DFT results

We ran HSE06@PBE on B-Ta₂O₅ ((010) in-plane biaxial strain of +1.5%) and found that its calculated band gap E_g is 4.83 eV. When unstrained Ta2O5 (phase not stated) is measured, the band gap is 3.9 eV.
We ran GLLB-SC on tetragonal MgGeO₂ (No. 99) (P = 6 GPa) and found that its calculated minimum direct energy gap is 2.944 eV.